DFT results

Crystal, Space group, Theory, Volume [Å³/atom]
C8H12Cl3N5Os, "C2/c, No. 15", r2SCAN+rVV10, 11
thallium zinc plutonium telluride TlZnPuTe3, "Cmcm, No. 63", r2SCAN+rVV10, 32